First-principles data

gaseous MoHCl, name: chlorohydridomolybdenum
functional: ωB97X-D3(BJ)
harmonic wavenumber (mode 1 of 3 in ascending order): 390 cm-1
harmonic wavenumber (mode 2 of 3 in ascending order): 426 cm-1
harmonic wavenumber (mode 3 of 3 in ascending order): 1874 cm-1